aqueous cleavage of the Si-Cl bond of Si(OSiH3)3-Cl (a cluster model of SiO2 with leftover Cl) by F⁻, associative pathway, 3 additional explicit waters, etchant concentration 1 mol/L / ωB97M-V/C-PCM//B3LYP-D4 (remark: this method missed its lab check; the change with temperature is unreliable) / common logarithm of the transition-state theory (TST) rate per bond per second in 1 molar etchant at 80 °C: 5.9
fluorinated m-ZrO2(-111), F areal density 18.0 × 10¹⁴ cm⁻², reaction Zr* + F* + Hhfac(g) → Zr(hfac)* + HF(g) at a top Zr atom (originally bonded to 6 F; already out on the surface, 6.4 Å from its lattice site), on a reconstructed surface, cell area 1.33 nm² / ωB97M-V//r²SCAN+rVV10 (remark: not checked against measurements; the surface has many rebuilt forms, and lower ones may exist; the surface is metastable, as it has a lower form) / energy of reaction for ligand uptake: -0.68 eV
Ru(hfac)2(CO)2 adsorbed on Ru(0001) precovered with 12.6 Si per nm², 1.59 nm² cell, hfac: hexafluoroacetylacetonate / r²SCAN+rVV10//rev-vdW-DF2 (remark: the same calculation in rev-vdW-DF2 missed its lab check on clean surfaces; an adsorbed state may be short-lived; the layer has a lower arrangement that the search missed; the search may have missed a lower arrangement of the layer; the clean surface was searched harder than the layer) / shift in adsorption energy vs. the clean surface (positive if weaker): 2.97 eV
F⁻-induced Y–O bond scission in the Y2O3 model cluster Y(OH)2(H2O)-OY(OH)2(H2O) in water, 3 extra explicit H2O, [etchant] = 1 M, incoming ligand coordinates to the metal first / r²SCAN-D4/SMD//B3LYP-D4 (remark: this method missed its lab check; rough, as its top isn't a saddle; the metal has fewer neighbors than in many solids, so may react far more easily than its film; the metal may hold too few waters; ωB97M-V's barriers on metals are below measured ones; forms with a further bridge, which can be much lower, were left out) / largest free energy barrier at 25 °C measured from the reactants or any preceding minimum: 29.4 kJ/mol / common logarithm of the transition-state theory (TST) rate per bond per second in 1 molar etchant at 25 °C: 7.6
Si(110) surface capped with one H per outermost atom and then modified by adding HCl at an areal density of 3.2 nm⁻², recoil ejection of SiHCl2 from the surface, T = 0 K, supercell area 1.25 nm², outward normal recoil of the whole SiHCl2 species, with its Si atom 1.43 Å deeper than the topmost atom and 1 Si–Si bond to the surface / r²SCAN molecular dynamics (remark: this method missed its lab check on differences between elements' cohesive energies; the threshold for a recoil of one of its atoms alone could be quite different) / recoil ejection threshold: 4.95 eV / ratio of the recoil energy threshold to the removal energy with atoms held fixed: 1.72
(101)-oriented alpha-cristobalite SiO2 with 4.9 Q3 Si-OH surface sites per nm², band of the Si-O stretch of OH bonded to Si (the lower in wavenumber of 2 such; 2 modes per cell) at the reacting site after the step O-Ru(C5H5)(CO)2* + H2O → O-Ru(OH)(CO)2* + CpH (earlier: RuCpEt(CO)2 binds at O-H and loses Et as C2H6), 1.6 nm² surface cell / rev-vdW-DF2 (remark: not checked against measurements; the product may have lower forms) / IR intensity per cell from the dynamic dipole normal to the surface: 99 km/mol
polar orthorhombic hafnium oxide (Pca21), Al replacing Hf neighboring Ta replacing Hf, charge +1, spin 1/2, about C1 symmetry, nucleus: Ta with 7 O at 1.93 to 2.26 Å, part of the defect, 4.19 Å from the atom with the most spin / DD-PBE0 on HSE06 geometries (remark: transition-metal guests' couplings missed their lab check; the PAW potential made test molecules' isotropic parts too large; the electron may be partly the host's own; the isotropic part lacks core polarization) / ¹⁸¹Ta isotropic hyperfine constant a: -0.10 MHz
single Mn atom adsorbed at the B step edge (triangular microfacet) of Pd(111) / PBEsol / adatom energy at the step bottom relative to the terrace: -0.831 eV